formula & system & method & result \\
\hline
third transition state in the aqueous cleavage of the Ge-O bond of GeCl(OH)2-OGeH3 (a cluster model of GeO2) by acid hydrolysis with H3O⁺ & 3 further explicit waters, etchant at 1 mol/L, associative path; at this point: Ge-O breaks & B3LYP-D4/C-PCM & d(Ge–O) for the bond to the leaving group 2.425 Å; modulus of the imaginary frequency ω$_{i}$ 78 cm⁻¹ \\
first intermediate in the aqueous cleavage of the Ge-O bond of GeH2(SiH3)-OH (a cluster model of SiGe) by F⁻ & 3 further explicit waters, etchant at 1 mol/L, associative path; at this point: adduct & B3LYP-D4/C-PCM & d(Ge–O) for the bond to the leaving group 1.948 Å; germanium–fluorine distance in the new bond 2.203 Å; angle between the newly bound group and the leaving group at the reaction center 175 degrees \\
second transition state in the aqueous cleavage of the Ge-O bond of Ge(OH)2F-OSiH3 (a cluster model of SiGe's oxide) by F⁻ & 3 further explicit waters, etchant at 1 mol/L, associative path; at this point: Ge-O forms & B3LYP-D4/C-PCM & d(Ge–O) for the bond to the leaving group 1.809 Å; modulus of the imaginary frequency ω$_{i}$ 88 cm⁻¹; Ge-O distance (forming bond) 2.715 Å; ∠(forming bond, bond to LG) 180 degrees \\
first intermediate in the aqueous cleavage of the Ge-O bond of GeCl2(OH)-OGeH3 (a cluster model of GeO2) by water & 3 further explicit waters, in pure water, associative path; at this point: adduct & B3LYP-D4/C-PCM & d(Ge–O) for the bond to the leaving group 1.778 Å \\
the first intermediate in the aqueous cleavage of the Ge-O bond of Ge(OH)2F-OGe(OH)3 (a cluster model of GeO2) by H2O2 (keeping its O-O bond) & 3 further explicit waters, etchant at 1 mol/L, associative path; at this point: adduct & B3LYP-D4/C-PCM & d(Ge–O) for the bond to the leaving group 1.798 Å \\
the fifth transition state in the aqueous cleavage of the Ge-O bond of Ge(OH)F2-OGe(OH)3 (a cluster model of GeO2) by H2O2 (keeping its O-O bond) & 3 further explicit waters, etchant at 1 mol/L, associative path; at this point: Ge-O breaks & B3LYP-D4/C-PCM & d(Ge–O) for the bond to the leaving group 2.719 Å; modulus of the imaginary frequency ω$_{i}$ 39 cm⁻¹ \\
second transition state in the aqueous cleavage of the Ge-O bond of GeH2(GeH3)-OH (a cluster model of germanium) by H2O2 (keeping its O-O bond) & 3 further explicit waters, etchant at 1 mol/L, associative path; at this point: Ge-O breaks and 2 H transfers & B3LYP-D4/C-PCM & d(Ge–O) for the bond to the leaving group 2.004 Å; modulus of the imaginary frequency ω$_{i}$ 97 cm⁻¹ \\
first intermediate in the aqueous cleavage of the Ge-O bond of GeF3-OSiH3 (a cluster model of SiGe's oxide) by HF with H3O⁺ & 3 further explicit waters, etchant at 1 mol/L, its parts already together, associative path; at this point: adduct & B3LYP-D4/C-PCM & d(Ge–O) for the bond to the leaving group 1.790 Å \\
the second transition state in the aqueous cleavage of the Ge-O bond of Ge(OH)3-OGeH3 (a cluster model of GeO2) by H2O2 (keeping its O-O bond) & 3 further explicit waters, etchant at 1 mol/L, associative path; at this point: H transfer & B3LYP-D4/C-PCM & d(Ge–O) for the bond to the leaving group 1.796 Å; modulus of the imaginary frequency ω$_{i}$ 457 cm⁻¹ \\
the second transition state in the aqueous cleavage of the Ge-O bond of GeCl(OH)2-OGeH3 (a cluster model of GeO2) by OH⁻ & 3 further explicit waters, etchant at 1 mol/L, associative path; at this point: 2 H transfers & B3LYP-D4/C-PCM & d(Ge–O) for the bond to the leaving group 1.977 Å; modulus of the imaginary frequency ω$_{i}$ 1022 cm⁻¹ \\
second transition state for Ge–O bond cleavage in Ge(OH)$_{3}$-OGeH$_{3}$ (GeO$_{2}$ cluster model) by HCl in aqueous solution & 3 further explicit waters, etchant at 1 mol/L, its parts already together, associative path; at this point: Ge-O breaks & B3LYP-D4/C-PCM & d(Ge–O) for the bond to the leaving group 2.466 Å; modulus of the imaginary frequency ω$_{i}$ 58 cm⁻¹ \\
fourth transition state in the aqueous cleavage of the Ge-O bond of GeCl(OH)2-OGeH3 (a cluster model of GeO2) by F⁻ & 3 further explicit waters, etchant at 1 mol/L, associative path; at this point: Ge-O breaks & B3LYP-D4/C-PCM & d(Ge–O) for the bond to the leaving group 2.498 Å; modulus of the imaginary frequency ω$_{i}$ 84 cm⁻¹ \\